Compound	Space group	Theory	Remark	Bulk over shear modulus	Longitudinal sound speed [km/s]	Transverse sound speed [km/s]	Mean sound speed [km/s]	Debye temperature [K]	Minimum lattice thermal conductivity [W/(m K)]
Al$_{4}$CoNiY$_{2}$	Amm2, No. 38	r2SCAN	metallic, and in good metals electrons carry most of the heat	1.69	6.05	3.48	3.86	441	1.1
Tm(OH)2Cl	P21/m	r2SCAN+rVV10	-	1.79	4.41	2.49	2.77	369	1.0
Ca$_{2}$Li$_{2}$O$_{10}$Ta$_{3}$	I4/mmm, No. 139	r2SCAN	metallic, and in good metals electrons carry most of the heat	1.71	5.96	3.41	3.79	493	1.4
B$_{2}$BaS$_{4}$	Cc, No. 9	r2SCAN	-	1.84	4.20	2.36	2.62	280	0.64